Calculated properties

interstitial H in amorphous InGaZnO4 of low density (4.75 g/cm³) (mean over O sites bonded to 2 Ga + 1 Zn) was studied in DFT-r2SCAN (remark: a learned potential made the glass; not checked against measurements), where its energy relative to the average O site (charge +1) equals 0.07 eV.